Simulation summary

lithium metavanadate (R-3) by r2SCAN → bulk modulus K 101 GPa
Ag8Hg16In7NbSe32 (P1) by r2SCAN+rVV10 → bulk modulus K 43 GPa